Calculations on ordered ZnTe₀.₂₅S₀.₇₅ (space group P4̄3m) with DFT (PBEsol) yield an energy of mixing from ZnTe and ZnS in the F-43m structure of 53.94 meV/atom.